Calculated properties

| Crystal | Symmetry | Functional | Remark | Formation energy [eV per atom] |
|---|---|---|---|---|
| WPtSe2Te2 | Pm | TPSS | doubtful: it includes the strain energy of another functional's geometry | -0.14 |